Calculated properties

* Cs3RbCl4 (space group Im-3m): vdW-DF-cx bulk modulus 24 GPa
* magnesium metasilicate (space group C2/m): rigid-ion Morse (force field) bulk modulus 145 GPa; vs lab value: MgSiO3 (Ca-poor pyroxene): bulk modulus 108 GPa (adiabatic)
* CoPtPdNi (space group P4mm): PET-OMat-S (machine-learned potential) bulk modulus 170 GPa
* LaSH (space group P4/nmm): PET-OMat-S (machine-learned potential) bulk modulus 75 GPa
* In5GaAs5P (space group Pm): MACE-MPA-0+D3(BJ) (machine-learned potential) bulk modulus 61 GPa
* Al4PAs3 (space group Pm): DFT-PBEsol bulk modulus 76 GPa
* Cd5ZnP2BiAs (space group Amm2): PET-OMat-S (machine-learned potential) bulk modulus 33 GPa
* Sn2SiGeO8 (space group Imm2): DFT-PBEsol bulk modulus 209 GPa
* SrCa3Zn2W2O12 (space group P1): PET-OMAD-S (machine-learned potential) bulk modulus 147 GPa
* LiLaCdP2 (space group Pmmm): PET-OMAD-S (machine-learned potential) bulk modulus 65 GPa
* Bi4AsTe4Cl (space group C2/m): MACE-MPA-0+D3(BJ) (machine-learned potential) bulk modulus 37 GPa
* TaMoN2 (space group P-3m1): PET-OMat-S (machine-learned potential) bulk modulus 341 GPa
* CoCu4 (space group C2/m): EAM (force field) bulk modulus 132 GPa
* ScNi6C2TeS (space group Pm): PET-OMat-S (machine-learned potential) bulk modulus 66 GPa
* Li4Ge4Ta3NbO20 (space group Pm): SevenNet-l3i5 (machine-learned potential) bulk modulus 99 GPa
* KNaSbNbO6 (space group F-43m): SevenNet-0 (machine-learned potential) bulk modulus 161 GPa
* AsI3 (space group R-3): PBE+D3(BJ) bulk modulus 14 GPa
* Al4PAsSb2 (space group R3m): MACE-MPA-0 (machine-learned potential) bulk modulus 66 GPa
* Sn2SeO3 (space group R-3m): MACE-MPA-0 (machine-learned potential) bulk modulus 77 GPa
* Hf3Zr3Si2O16 (space group F222): MACE-MPA-0+D3(BJ) (machine-learned potential) bulk modulus 242 GPa
* In3Al3Sb3PAs2 (space group Cm): MACE-MPA-0+D3(BJ) (machine-learned potential) bulk modulus 59 GPa
* TaNbC (space group P3m1): PET-MAD-S 1.6 (machine-learned potential) bulk modulus 234 GPa
* Al2CoRu (space group P4/mmm): PET-MAD-S 1.6 (machine-learned potential) bulk modulus 202 GPa
* LiGeSiN3 (space group Cm): DFT-PBE bulk modulus 139 GPa
* Hf4CN3 (space group Pm-3m): DFT-PBE bulk modulus 258 GPa
* MgCdZnO3 (space group Cm): MACE-MPA-0 (machine-learned potential) bulk modulus 102 GPa
* MgCdSnGeO6 (space group R3): DFT-PBEsol bulk modulus 178 GPa
* CoNiSi4 (space group P4/mmm): GFN1-xTB (tight binding) bulk modulus 126 GPa
* ZnHgS2 (space group Cm): Stillinger-Weber (force field) bulk modulus 72 GPa
* In3P2As (space group Imm2): PET-OMAD-S (machine-learned potential) bulk modulus 61 GPa
* Sr6SiGeO2 (space group Imm2): DFT-PBEsol bulk modulus 51 GPa
* Al5As4Sb (space group I-4m2): DFT-PBEsol bulk modulus 68 GPa